Simulation summary

Within MACE-MPA-0 (machine-learned potential), a neutral Rh vacancy in CuRh2 in P-3m1 (27-atom supercell, Rh-rich conditions) is found to have a formation energy E_f of 1.46 eV.
Within PBEsol, a neutral Pt vacancy (site 3 of 4) in AuPt9V2 in P4/mmm (24-atom supercell, elemental reference states) is found to have a formation energy E_f of 1.88 eV.
Within PBEsol, a neutral Au vacancy in Na3AuIn2 in Fd-3m (24-atom cell, from the pure elements) is found to have a formation energy E_f of 1.49 eV.
Within r2SCAN, a neutral Au antisite on the Zr site (13-fold site) in AuSn2Zr6 in P31m (27-atom supercell, elemental reference states) is found to have a formation energy E_f of 1.40 eV.